CaNa2GeCl6 (#146), ε_biax = -1.5% in the (0001) plane by PBEsol → calculated bandgap energy 3.92 eV